Computed values

According to LAK, platinum monosilicide [#194] has a calculated band gap Eg of 0.00 eV. As measured, PtSi (B31, Pnma) has a band gap of 0 eV (a metal, no gap).